Simulation summary

Calculations on Ag2CdGeTe2Se2 [C2] with MS0 yield a mean atomic volume of 29 Å³/atom.